Formula  Method  Shortest N–Si bond length between adsorbate and surface [Å]  Shortest N–Co bond length between adsorbate and surface [Å]  Maximum C–N bond distance in the adsorbate [Å]  C–C bond distance in the adsorbate [Å]
CH3N(CH3)CH2CH2NCH3 adsorbed on Si-terminated CoSi2(111)  rev-vdW-DF2  1.83  2.15  1.49  1.53